Calculated properties

r2SCAN predicts that silica (No. 72) (-2.4% uniaxial strain along [100]) has a maximum distance from O to its first-shell neighbors of 1.624 Å and an average lateral strain of -0.089 %.
r2SCAN predicts that tricalcium tungstate (No. 12) (-3% uniaxial strain along [100]) has a maximum distance from O to its first-shell neighbors of 1.923 Å and an average lateral strain of 0.680 %.
r2SCAN gives post-perovskite magnesium metagermanate (No. 63) (+2.25% uniaxial strain along [010]) a maximum distance from O to its first-shell neighbors of 2.044 Å and an average lateral strain of -0.306 %.
r2SCAN gives BiCuO4 (Cmmm) (+1% biaxial strain in the (001) plane) a maximum distance from O to its first-shell neighbors of 2.386 Å and an out-of-plane strain normal to (001) of -0.808 %.